DFT results

1. Ga$_{3}$PtLa (space group #42): r2SCAN lattice constant c 10.51 Å, density 8.989 g/cm³, mean distance to the nearest neighbour 2.635 Å, mean distance from Ga to its 4 nearest neighbours 2.608 Å
2. Al$_{4}$PtSi (space group #166): PBEsol density of states within about 0.4 eV of the Fermi level 0.332 states/eV per atom
3. NbTaC$_{2}$ (space group #157): r²SCAN+SOC density of states within about 0.4 eV of the Fermi level 0.455 states/eV per atom
4. (11-20)-oriented GaHgSbTe surface (space group #160), 11.1 Å film: r2SCAN surface energy 0.30 J/m2